Computed values

PBEsol on HSE06 geometries run on monoclinic ZrO2 (space group P21/c), Rh on Zr's site, charge +2, spin 3/2, about C1 symmetry (remark: a lower, rearranged state exists) finished: net spin on all the O atoms = 1.88 electrons, net spin on all the Rh atoms = 1.12 electrons, net spin on all the Zr atoms = 0.00 electrons
DD-PBE0 on HSE06 geometries run on α-quartz SiO2, Tc_Si defect, net charge -1, spin quantum number 2, approx. C2 local symmetry finished: net spin on all the O atoms = 0.62 electrons, net spin on all the Si atoms = 0.04 electrons, net spin on all the Tc atoms = 3.34 electrons
PBEsol on HSE06 geometries run on ZrSiO4 (space group I41/amd), vacancy of O next to a vacancy of Si, charge -3, spin 1/2, about Cs symmetry finished: net spin on all the O atoms = 0.29 electrons, net spin on all the Si atoms = 0.02 electrons, net spin on all the Zr atoms = 0.69 electrons
r2SCAN on HSE06 geometries run on tetragonal SrTiO3 (space group I4/mcm), Os on Ti's site, charge -1, spin 1/2, about C4h symmetry (remark: some of the distortion may be the host's own) finished: net spin on all the O atoms = 0.32 electrons, net spin on all the Os atoms = 0.73 electrons, net spin on all the Sr atoms = 0.00 electrons, net spin on all the Ti atoms = -0.04 electrons
DD-PBE0 on HSE06 geometries run on ZnO, Re_Zn defect, charge state +2, total spin 3/2, point group approx. Cs finished: net spin on all the O atoms = 0.66 electrons, net spin on all the Re atoms = 2.23 electrons, net spin on all the Zn atoms = 0.11 electrons
PBEsol on HSE06 geometries run on cubic Y2O3 (space group Ia-3), interstitial O next to interstitial O, charge -1, spin 1/2, about C1 symmetry (remark: this charge is never the stable one) finished: net spin on all the O atoms = 0.99 electrons, net spin on all the Y atoms = 0.01 electrons